1. MgNi$_{2}$ (Fd$\bar{3}$m), cobalt at the nickel position ($\mathrm{Co_{Ni}}$), substitution level 1/16: PBEsol lattice constant a 6.728 Å, mean distance from the doped site to its 6 nearest neighbours 2.357 Å, change in volume per atom -0.036 %
2. Ac$_{2}$FeN$_{3}$ (Immm), phosphorus at the nitrogen position ($\mathrm{P_{N}}$) (next to 2 Fe), substitution level 1/18: r²SCAN lattice constant a 3.919 Å, lattice constant b 3.955 Å, lattice constant c 13.18 Å, mean distance from the doped site to its 2 nearest neighbours 1.961 Å, change in volume per atom 3.629 %